Computed values

PBEsol ΔSCF on HSE06 geometries predicts that an N atom (bonded to 1 Si at 1.78 Å, 1 Al at 1.99 Å and 2 Ga at 2.01 to 2.02 Å; bonded to the added Si; 1.3 Å into the Al0.25Ga0.75N from the interface at the metal face (0001) of Al0.25Ga0.75N) at a Ga dangling bond (backed by three N) with Si in place of the Ga (charge +1; spin moment 1 μB; 0.8 Å into the Al0.25Ga0.75N from the interface at the metal face (0001) of Al0.25Ga0.75N) in a stack of Al₀.₂₅Ga₀.₇₅N capped with SiO₂ on its polar surfaces (remark: atoms' shifts narrowly missed their lab check; one small model of the interface) has an initial-state N 1s CLS vs. the mean line of the defect-free Al₀.₂₅Ga₀.₇₅N interior of 0.81 eV and a final-state contribution to the N 1s binding-energy shift relative to the mean line inside defect-free Al₀.₂₅Ga₀.₇₅N of 0.09 eV.

LDA on r2SCAN+rVV10 geometries gives a shorted thin-film capacitor of wurtzite-structured Zn₀.₆₇Mg₀.₃₃O(0001) with Al-terminated IrAl(001) as top and bottom electrodes (8 cation layers, chemically ordered alloy with zigzag chains of the minority cation, CsCl-structured IrAl strained to fit the film, single ferroelectric domain) (remark: the same calculation in r2SCAN+rVV10 missed its lab check; the electrode is strained by up to 6.2%; an interface reacted; a band edge is near the Fermi level in r2SCAN+rVV10, so carriers may spill into the film; includes any change in the interface's bonding) a change in electron Schottky barrier height on polarization reversal (P away from minus toward the electrode) of -0.58 eV.

G0W0@ωB97X-D3(BJ)//ωB97X-D3(BJ) predicts that gaseous Rh(C5Me5)(C2H4) (name: (ethylene)(pentamethylcyclopentadienyl)rhodium) (remark: not checked against measurements) has a binding energy of the occupied level numbered 7 from the HOMO, degenerate sets counted once of 9.9 eV, a binding energy of the occupied level numbered 8 from the HOMO, degenerate sets counted once of 11.8 eV, a binding energy of the occupied level numbered 9 from the HOMO, degenerate sets counted once of 11.8 eV, a binding energy of the occupied level numbered 10 from the HOMO, degenerate sets counted once of 12.6 eV, a binding energy of the occupied level numbered 11 from the HOMO, degenerate sets counted once of 13.0 eV and a binding energy of the occupied level numbered 12 from the HOMO, degenerate sets counted once of 13.4 eV.

LDA on r2SCAN+rVV10 geometries gives the short-circuited TiN(111)/Pca2_1-Hf₀.₅Zr₀.₅O₂(001)/TiN(111) heterostructure with each electrode terminated by its Ti plane (8-cation-plane film, ordered alloy, TiN (rock salt) strained in-plane to the film, abrupt interfaces, single domain, P referenced to cubic fluorite, Pt replacing the metal in the electrode's interfacial plane at the top interface, P pointing toward the top interface) (remark: the same calculation in HSE06 missed its lab check; an electrode reconstructed) an electron injection barrier at the electrode from which the polarization points away of 0.90 eV, an electron Schottky barrier height with polarization pointing toward the interface of 2.45 eV, a hole Schottky barrier height with polarization pointing away from the interface of 3.13 eV and a hole SBH at the interface on the head side of the polarization vector of 1.58 eV.

rev-vdW-DF2 predicts that solid V(C13H19)2 (C13H19 has SMILES C=C(C)[CH-]C1=CCC2CC1C2(C)C) (molecular crystal structure, sp. gr. P212121, primitive cell containing 8 f.u.) has an average V–C bond length of 2.219 angstrom, a shortest intermolecular H···H distance of 1.97 angstrom, a closest intermolecular C···H contact of 2.61 angstrom and a shortest intermolecular C···C distance of 3.39 angstrom.

r2SCAN+rVV10//rev-vdW-DF2 gives the reaction CH3OH* → CH3O* + H* on Ru(10-15) precovered with 2.2 tmm per nm² (1.35 nm² cell, tmm: trimethylenemethane) (remark: the same calculation in rev-vdW-DF2 missed its lab check on clean surfaces' barriers; the layer has a lower arrangement that the search missed; counts from the reactant's rearranged layer; the top may be too high, as its layer is in a higher form than the reactant's; the search may have missed a lower arrangement of the layer; any barrier to entering the layer is left out) an E_a,app (from the gas-phase reactant) of -0.38 eV.

HISS predicts that interstitial hydrogen in amorphous indium tin zinc oxide (In:Sn:Zn = 1:1:1) (average over sites) (remark: a learned potential made the glass; not checked against measurements; only 5 of 18 sites gave a value; a larger cell would probably lower r2SCAN's barrier at some sites) has a minimum barrier for a single hop converting M–H to hydroxyl, q = -1 of 0.69 eV.

harmonic transition-state theory on r2SCAN+rVV10//rev-vdW-DF2 predicts that the elementary step CH₃CCH* → CH₂CCH* + H* on the Al/Cu-terminated θ-CuAl₂(101) surface (remark: the same calculation in rev-vdW-DF2 missed its lab check on barriers) has a log10 of the forward rate constant in s⁻¹ at 200 °C of -2.3, a log10 of the forward rate constant in s⁻¹ at 300 °C of 0.4, a log10 of the forward rate constant in s⁻¹ at 400 °C of 2.3, a log10 of the reverse rate constant in s⁻¹ at 300 °C, per site at unit coverages of 2.1 and a log10 of the reactive sticking probability at 300 °C of 0.0.

r2SCAN + T-matrix and Boltzmann transport gives Cr incorporated on the Sn sublattice in tetragonal rutile SnO₂ (neutral charge state, spin moment 2 μ_B, orientationally averaged) (remark: this method missed its lab check; leaves out scattering by the defect's spin or reorientation) a κ_lat(300 K) at a defect concentration of 1×10¹⁷ cm⁻³ of 47.1 W/m·K, a lattice thermal conductivity at 300 K for a defect concentration of 1 × 10¹⁸ cm⁻³ of 47.0 W/m·K, a lattice thermal conductivity at 300 K for a defect concentration of 1 × 10¹⁹ cm⁻³ of 46.1 W/m·K, a phononic thermal conductivity at 300 K with 1 × 10²⁰ defects per cubic centimeter of 39.1 W/m·K and a lattice part of the thermal conductivity at 300 K with 1 × 10²¹ defects per cm³ of 21.2 W/m·K.

r2SCAN+rVV10 with HSE06 band edges + a hydrogenic model with r2SCAN's band mass predicts that interstitial Li in Al2SbAs (P-4m2) (an ordered alloy, in the growth that favours it most, with chemical potentials relative to the elements of -0.85 eV for Li) (remark: a lower state may be missing; not checked against measurements) has a formation energy E_f of the defect with charge 0 for a Fermi level at the top of the valence band of 0.86 eV.

LAK on r2SCAN geometries predicts that a Ga atom (neighbours O at 1.81, 1.84, 1.86 and 1.87 Å; nearest metal Ga at 2.93 Å; 7.22 Å from the defect) at an O vacancy holding one H (charge 0; as H on metal; the missing O was bonded to 4 Ga; nearest metals Ga at 1.7 Å, Ga at 2.0 Å, Ga at 2.1 Å, Ga at 2.1 Å and Ga at 3.3 Å) in amorphous InGaO_x (In/Ga = 1/2) (remark: not checked against measurements; a learned potential made the glass; the isotropic part lacks core polarization; this form is never the stable one in HSE06) has an A_iso(⁶⁹Ga) of 49.7 MHz, a ⁶⁹Ga hyperfine tensor eigenvalue closest to zero of 46.9 MHz, a ⁶⁹Ga hyperfine coupling A_yy (intermediate-magnitude principal value) of 47.1 MHz and a ⁶⁹Ga hyperfine tensor eigenvalue of greatest magnitude of 55.1 MHz.

HSE06 on r2SCAN geometries predicts that an O atom (bonded to 1 In and 3 Zn; 3.83 Å from the defect) at interstitial H (charge -1; as a hydroxyl; nearest metals Zn at 2.1 Å, Zn at 2.3 Å, Zn at 2.4 Å, In at 2.5 Å and In at 2.7 Å) in amorphous In-Ga-Zn-O (In:Ga:Zn = 2:1:3) (remark: such values missed their lab check; a learned potential made the glass; the structure isn't a minimum in HSE06; metals trap two of the electrons, and in HSE06 such forms are almost never as stable as charge +1; includes a lasting rearrangement of the glass; the sign means little, as η is near 1) has a C_Q(¹⁷O) of -1.66 MHz.